compound; system; method; remark; Hf 4f7/2 binding energy (referenced to the vacuum level of the adsorbate-free surface, calibrated to one measured line) [eV]
amorphous HfO2 with a surface OH density of 6.7 nm⁻²; "surface Hf atom (bonded to 6 O, and to N of the adsorbate; 3.3 Å below the adsorbate-free surface's top heavy atom) beside intact adsorbed NF3, adsorbate coverage of 0.84 per nm²"; PBEsol ΔSCF on r2SCAN+rVV10 geometries; "its lab check passed, but had no case like this; one small patch, and a learned potential made the glass; its calibration, in a metal, may not carry over; less sure for a transition metal in a compound"; 20.44